Computed values

With HSE06, we obtain for Y(SeO3)F (P-1) a computed least direct gap of 5.77 eV and a computed band gap with spin-orbit coupling of 5.69 eV.
With HSE06, we obtain for orthorhombic PtNiCuO4 (Imma) a computed least direct gap of 1.39 eV.
With HSE06, we obtain for cubic RhPSe (P213) a computed least direct gap of 2.11 eV and a computed band gap with spin-orbit coupling of 1.82 eV.
With GW (G0W0@r²SCAN), we obtain for Au2O3 (Fdd2) a computed least direct gap of 2.49 eV, a quasiparticle weight at valence top of 0.71, a quasiparticle weight at conduction bottom of 0.75, a computed band gap with spin-orbit coupling of 2.17 eV and a computed least direct gap with spin-orbit coupling of 2.41 eV.